Computed values

[r2SCAN meta-GGA] tetragonal PdYCa2Sr (space group P4/mmm): density of states at the Fermi energy = 0.61 per eV per atom
[r2SCAN+rVV10] tetragonal InLiBr4 (space group P-42c): abs(CQ) for In = 6.95 MHz, highest ν_NQR(In) = 1.09 MHz, electric field gradient (EFG) Vzz at bromine nuclei = 36.0 ×10²¹ V/m², EFG asymmetry parameter η at the Br site = 0.28, abs(CQ) for Br = 268 MHz, highest ν_NQR(Br) = 136 MHz
[r2SCAN+rVV10] monoclinic URb3Te4 (space group P2/c): total magnetic moment per atom = 0.00 μB per atom
[r2SCAN meta-GGA] orthorhombic Sn2RhMg (space group Cmcm): DOS at the Fermi level (SOC included) = 0.31 per eV per atom